Calculated properties

RbSrGa(PO4)2 (space group C222) / r²SCAN / mean atomic volume: 18.2 Å³ per atom
C3 Ge1 Si2 (space group No. 36) / HSE06+D3 / mean atomic volume: 10.6 Å³ per atom
La2 O8 Pb1 Te1 (space group No. 2) / r²SCAN / mean atomic volume: 14.4 Å³ per atom
O12 Ru2 W3 (space group No. 35) / r²SCAN / mean atomic volume: 11.5 Å³ per atom
Gd1 Hf1 La2 N1 O5 (space group No. 36) / r²SCAN / mean atomic volume: 15.9 Å³ per atom
TiTaIr3Pt3 (space group R-3m) / GGA-PBEsol / mean atomic volume: 14.7 Å³ per atom
CdZn2BeTe4 (space group I-42m) / r²SCAN+rVV10 / mean atomic volume: 27.9 Å³ per atom
As2 Be1 Si3 (space group No. 115) / r²SCAN / mean atomic volume: 19.4 Å³ per atom